When ScMnFeCoC (Pmmm) is calculated with HSE06, the computed energy gap is 0.0 eV.
We ran HSE06 on trigonal Cu2Mg3Rh (P-3m1) and found that its computed energy gap is 0.0 eV.